First-principles data

Compound, Case, Theory, Remark, log base 10 of the per-second reaction rate constant of the adsorbed species at 25 °C, log base 10 of the per-second reaction rate constant of the adsorbed species at 250 °C, log base 10 of the per-second reaction rate constant of the adsorbed species at 600 °C
α-cristobalite SiO2(101) with 4.9 NH2 per nm², "etch step (*O)SiF3 + HF(g) + HF(g) → *OH + HF(g) + SiF4(g) (HF breaking the last Si-O back bond, with a second HF as the proton's relay; once the site has reacted with 2 HF), 1.63 nm² cell", transition-state theory on HSE06-D3(BJ)//r2SCAN+rVV10 with a ωB97M-V cluster correction, "r2SCAN+rVV10 missed its lab check on barriers; a higher saddle may lie on the way; a lower path may exist; a proton is already shared or passed in the adsorbed state; other bonds change too; the surface is metastable, as it has a lower form", -17.1, -4.1, 2.8